compound; space group; system; functional; computed direct gap Eg,dir [eV]
Ca2AlGeAs; P21/m; (0 1 0) surface, film 12.7 angstroms in thickness; HSE06; 1.008
Cd4HgO5; C2/m; (1 0 0) surface, film 4.8 angstroms in thickness; HSE06; 1.346
Mg2ZnS2Se; Cmc21; (100) surface, 17.9 Å film; HSE06; 3.809
InGaNAs; R3m; (11-20) surface, film 3.7 angstroms in thickness; HSE06; 2.326
BaAuSbTe3; P21/m; (0 1 0) surface, film 11.1 angstroms in thickness; PBEsol; 0.778
Rb2O; -; (10-10)-oriented film, approximately 14 Å thick; HSE12s; 0.920
Sr2P2O7; C2/m; (1 1 0) surface, film 11.4 angstroms in thickness; HSE12s; 5.929
Ba2AuO2Br; R-3m; (11-20) surface, film 8.6 angstroms in thickness; HSE06; 3.264